Computed values

We ran optB86b-vdW on rhombohedral Pt2Te3 (R-3m) and found that its enthalpy of formation is -0.36 eV per atom. We ran hybrid DFT (HSE06) on hexagonal KSiBO4 (P6_3) and found that its enthalpy of formation is -2.61 eV per atom. We ran r²SCAN+U on trigonal AlV2F9 (P-3m1) and found that its enthalpy of formation is -3.40 eV per atom. We ran DFT (r2SCAN) on hexagonal URh3B2 (P6/mmm) and found that its enthalpy of formation is -0.63 eV per atom. When cubic ZrCu2Cd (Fm-3m) is calculated with DFT (r2SCAN), the enthalpy of formation is -0.17 eV per atom. When hexagonal MgTi6Al (P-6m2) is calculated with DFT (r2SCAN), the enthalpy of formation is -0.06 eV per atom. We ran r²SCAN+rVV10 on monoclinic RbTlSe (C2/m) and found that its enthalpy of formation is -0.89 eV per atom. When orthorhombic Np3Rh4Ge4 (Immm) is calculated with DFT (r2SCAN), the enthalpy of formation is -0.79 eV per atom. We ran DFT (r2SCAN) on monoclinic SrNbS2 (C2/c) and found that its enthalpy of formation is -1.54 eV per atom. When LaPtSn (I41md) is calculated with DFT (r2SCAN), the enthalpy of formation is -1.08 eV per atom. When monoclinic FeMoBr2Cl4 (C2/c) is calculated with r²SCAN+U+rVV10, the enthalpy of formation is -1.05 eV per atom. When HfB2O5 (P4/nbm) is calculated with DFT (r2SCAN), the enthalpy of formation is -3.02 eV per atom. When NaHfI5 (Pnna) is calculated with DFT (r2SCAN), the enthalpy of formation is -1.15 eV per atom. We ran r²SCAN+rVV10 on Tl4AuBr3 (I-43m) and found that its enthalpy of formation is -0.64 eV per atom. When tetragonal Mn2NiCu2 (I4/mmm) is calculated with DFT (r2SCAN), the enthalpy of formation is -0.14 eV per atom. In the lab, CaPb (P4/mmm) shows a formation enthalpy of -119.7 kJ/mol. When CaPb (Cmcm) is calculated with DFT (r2SCAN), the enthalpy of formation is -0.66 eV per atom. We ran DFT (r2SCAN) on trigonal TlScMo2O8 (P-3m1) and found that its enthalpy of formation is -2.39 eV per atom. When rhombohedral Bi3IrS3 (R3) is calculated with vdW-DF3-opt2, the enthalpy of formation is -0.22 eV per atom. When triclinic W2NCl8 (P-1) is calculated with r²SCAN+U+rVV10, the enthalpy of formation is -0.88 eV per atom. We ran DFT (PBE) on rhombohedral Sc3Ir5Ga2 (R-3m) and found that its enthalpy of formation is -0.82 eV per atom. We ran DFT (r2SCAN) on TaCoGe (Pnma) and found that its enthalpy of formation is -0.36 eV per atom. We ran r²SCAN+rVV10 on cubic Pd3Bi2S2 (I2_13) and found that its enthalpy of formation is -0.40 eV per atom. We ran DFT (r2SCAN) on monoclinic KSbP2S6 (P2_1) and found that its enthalpy of formation is -0.58 eV per atom. When Na6Sb7S13 (R-3) is calculated with r²SCAN+rVV10, the enthalpy of formation is -0.70 eV per atom.